{"formula": "ZrO2:Ti (Pca2₁, Ti on 12.5% of cation sites)", "case": "(001) film at -2% biaxial strain, one quasi-random Zr28Ti4O64 cell", "xc": "r²SCAN+rVV10", "density [g/cm³]": 6.039, "effective polar phonon frequency [cm-1]": 308}
{"formula": "decomposition of surface-bound cyclo[CH(SiCl2)CHCHCHCH] to surface cyclopentadienyl and surface SiCl2 on NbSi2(10-12) terminated by Si", "xc": "r²SCAN+rVV10//rev-vdW-DF2", "remark": "not checked against measurements", "reaction energy (each species adsorbed separately) [eV]": 0.25}
{"formula": "gaseous PtF4⁺", "case": "quartet, cation of: platinum tetrafluoride", "xc": "B2GP-PLYP-D3(BJ)//ωB97X-D3(BJ)", "remark": "the doublet is spin-contaminated, so the true gap may differ much", "electronic energy of the doublet relative to the quartet [eV]": 0.40}
{"formula": "indium(III) phosphide", "case": "silver at an interstitial site", "xc": "r²SCAN+rVV10 with HSE06 band edges", "remark": "a lower state may be missing", "highest stable charge [e]": 1, "lowest stable charge [e]": 0.00}